First-principles data

| compound | space group | system | theory | remark | result |
|---|---|---|---|---|---|
| CoSb2-type IrN2 (001) | - | 6.9 Å thick film | DFT (r2SCAN) | doubtful | surface energy 0.28 J/m2 |
| Sc6AlN7 | C2/m | (001) surface, 13.8 Å film | r2SCAN+D3(BJ) | - | electron affinity 2.94 eV |
| TaNi3 | Pm-3n | Cu substituting for Ni, 1 in 24 | OFR2 | - | density of states within about 0.4 eV of the Fermi level 0.833 states/eV per atom |
| TiNb2WC2 | Pm | - | HSEsol | - | density of states within about 0.4 eV of the Fermi level 0.310 states/eV per atom |
| ordered Mg0.75Hg0.25Se | Pmn2_1 | Bi_{Hg} defect, 1 out of 4 | hybrid DFT (HSE06) | - | calculated widest gap near the Fermi level 1.457 eV; calculated gap between filled and empty levels 0.706 eV; net spin moment of the cell 1 μB; largest spin moment on one atom 0.353 μB |
| Fe2 Ni1 Pd1 (100) | I4/mmm | 9.0 Å thick film | HSEsol | - | calculated band gap 0.00 eV |
| Al4 Co3 (0001) | R-3m | 19.2 Å thick film | hybrid DFT (HSE06) | doubtful: it includes the strain energy of another functional's geometry | surface energy 1.83 J/m2 |
| Zr5TiN6 | P-3m1 | neutral Ti-on-Zr antisite (site 1 of 3), 36-atom cell, from the pure elements | PET-OMAD-S (machine-learned potential) | - | formation energy 0.32 eV |
| LaPd7As2 | I4/mmm | (100) surface, 6.2 Å film | hybrid DFT (HSE06) | - | work function 4.05 eV |
| Ge1 Pt1 Zr1 (001) | Pnma | 7.7 Å thick film | DFT-LDA | - | density of states within about 0.2 eV of the Fermi level 0.741 states/eV per atom |
| In1 O4 Ta1 (001) | C2/m | 13.2 Å thick film | hybrid DFT (HSE06) | - | surface energy 1.09 J/m2 |
| N3 Ta2 W1 | P-6m2 | Vac_{N} (q = 0) defect (next to 3 Ta and 3 W), vs. pure elements, 24 atoms/cell | SevenNet-l3i5 (machine-learned potential) | - | formation energy 1.92 eV |
| La2 Mg1 Ni3 Sb4 | P-4m2 | Vac_{La} (q = 0) defect, calculated in a cell of 30 atoms | r2SCAN+rVV10 | - | density of states within about 0.4 eV of the Fermi level 0.407 states/eV per atom |
| YbPdPt4 | Cmmm | - | DFT (PBEsol) | - | volume 17.5 Å³/atom |
| Hf2 Mg1 Zr1 (110) | P4mm | 6.6 Å thick film | DFT (r2SCAN) | - | surface energy 1.68 J/m2 |
| Ga6 Sn1 | P4/nbm | - | PET-MAD-S 1.6 (machine-learned potential) | doubtful: it relaxed to a cell whose proportions differ from the given one's by over 8% | volume 19.8 Å³/atom |
| Al1 Ca1 Ir2 Zr1 (100) | I-4m2 | 4.2 Å thick film | r2SCAN+SOC | doubtful | density of states within about 0.2 eV of the Fermi level 0.658 states/eV per atom |
| Au1 Ga2 Rh1 Sr1 (110) | P4/nmm | 6.5 Å thick film | hybrid DFT (HSE06) | - | density of states within about 0.2 eV of the Fermi level 0.369 states/eV per atom |
| Fe3 Ga1 | Pm-3n | Cd_{Ga} defect, 1 out of 8 | DFT (PBEsol) | - | density of states within about 0.4 eV of the Fermi level 0.743 states/eV per atom; spin polarisation near the Fermi level -11.29 %; net spin moment of the cell 52.06 μB; largest spin moment on one atom 2.280 μB |
| VW2B2 | P4/mbm | Hf substituting for V, 1 in 6 | HISS | - | density of states within about 0.4 eV of the Fermi level 0.291 states/eV per atom |
| Y5Ge3 | P63/mcm | Cd substituting for Ge, 1 in 12 | DFT-LDA | - | density of states within about 0.4 eV of the Fermi level 0.736 states/eV per atom |
| Ac1 Cu1 O6 Te1 (11-20) | P312 | 10.4 Å thick film | DFT (r2SCAN) | - | electron affinity 6.04 eV |
| In1 Pt2 Sc3 (101) | P4/mmm | 12.6 Å thick film | DFT (PBEsol) | - | work function 3.84 eV |
| C6 Ca1 Mg3 | Pm | - | PET-MAD-S 1.6 (machine-learned potential) | - | shear modulus (Hill average) 37.31 GPa; Young's modulus (Hill average) 98.19 GPa; highest zone-centre vibration of the computed cell 1763 cm⁻¹; energy of mixing from Mg2C3 and Ca2C3 in the Pnnm structure 16.93 meV/atom; Poisson's ratio (Hill average) 0.316; longitudinal speed of sound in a polycrystal 7.849 km/s |